| crystal | symmetry | method | result |
|---|---|---|---|
| trigonal PbHgSe2 | P3m1, #156 | DFT (PBE) | calculated density 6.636 g/cc; mean nearest-neighbour distance 2.778 Å; a-axis lattice constant 4.445 Å; c 8.272 Å; ⟨d_NN⟩ (Pb site, 4-fold coordination) 2.998 Å |
| HgZnS2 | P-3m1 | rev-vdW-DF2 | calculated density 5.947 g/cc; mean nearest-neighbour distance 2.440 Å; a-axis lattice constant 4.162 Å; c 12.29 Å; ⟨d_NN⟩ (S site, 4-fold coordination) 2.536 Å |
| TiPtSSe3 | P3m1 | PBE+D3(BJ) | calculated density 7.035 g/cc; mean nearest-neighbour distance 2.494 Å; a-axis lattice constant 3.604 Å; c 10.74 Å; ⟨d_NN⟩ (Ti site, 6-fold coordination) 2.520 Å |
| tetragonal InLaSrO4 | I4mm, #107 | DFT (PBEsol) | calculated density 6.355 g/cc; mean nearest-neighbour distance 2.165 Å; a-axis lattice constant 4.111 Å; c 12.54 Å; ⟨d_NN⟩ (In site, 6-fold coordination) 2.113 Å |
| monoclinic TaBiSe4 | C2/c, #15 | DFT (PBE) | calculated density 5.960 g/cc; mean nearest-neighbour distance 2.566 Å; a-axis lattice constant 8.052 Å; b 18.20 Å; c 6.613 Å; β angle of the conventional unit cell 125.7 ° |
| Ga3Al3PAs5 | P3m1 | DFT (PBE) | calculated density 4.156 g/cc; mean nearest-neighbour distance 2.456 Å; a-axis lattice constant 4.021 Å; c 19.85 Å; ⟨d_NN⟩ (Ga site, 4-fold coordination) 2.472 Å |
| MgCaO2 | P3m1 | DFT (PBEsol) | calculated density 2.739 g/cc; mean nearest-neighbour distance 2.044 Å; a-axis lattice constant 3.524 Å; c 21.73 Å; ⟨d_NN⟩ (Ca site, 4-fold coordination) 2.190 Å |
| rhombohedral Ta2Si3C2Ge3 | R3m, #160 | DFT (r2SCAN) | calculated density 7.166 g/cc; mean nearest-neighbour distance 2.168 Å; a-axis lattice constant 3.209 Å; c 53.64 Å; avg. 1NN shell distance (Ta site) 2.415 Å |